First-principles data

An O atom (bonded to 3 In and 1 Ga; 3.48 Å from the defect) at an O vacancy holding one H (charge -1; as H on metal; the missing O was bonded to 1 In, 1 Ga and 2 Zn; nearest metals Zn at 1.9 Å, Zn at 2.1 Å, In at 2.7 Å, Ga at 2.7 Å and Zn at 3.1 Å) in glassy InGaZnO4 was studied in HSE06 on r²SCAN geometries (remark: such values missed their lab check; a learned potential made the glass; metals trap two of the electrons, and in HSE06 such forms are almost never as stable as charge +1), where its electric quadrupole coupling constant C_Q of the O-17 nucleus equals 2.43 MHz.
an isolated system of one neutral germanium atom and one neutral platinum atom (lowest electronic state obtained, classical binary collision, repulsive part of the potential only, germanium on platinum at rest, incident energy in the lab frame) was studied in scalar-relativistic r²SCAN (remark: not checked against measurements), where its nuclear stopping cross-section S_n(E) at E = 137 eV equals 251 eV Å², its nuclear stopping cross-section S_n(E) at E = 412 eV equals 498 eV Å², its nuclear stopping cross-section S_n(E) at E = 1372 eV equals 940 eV Å² and its nuclear stopping cross-section S_n(E) at E = 4117 eV equals 1580 eV Å².